DFT results

Task: estimate the PBEsol result for HfOsGe (space group P-62m) (remark: not checked against measurements; the phonons aren't converged; the lattice has imaginary phonons at 295 K in one or more functionals).
Answer: ρ₀λ product along a (constant mean free path approximation) 37.5 ×10⁻¹⁶ Ω m², resistivity–mean free path product for transport along c, constant-λ approximation 7.26 ×10⁻¹⁶ Ω m² and direction-averaged ρ₀λ product (constant mean free path approximation) 15.7 ×10⁻¹⁶ Ω m²